DFT results

KLaHf2O6 in I-42m, -1.5% uniaxial strain along [001] by GGA-PBE => volume per atom 13.7 Å3/atom